First-principles data

Formula & Symmetry & Case & Theory & E$_{surf}$ [J/m^2] \\
\hline
CdZn2O3 & P3m1 & (11-20) surface, 5.1 Å film & PBE & 0.72 \\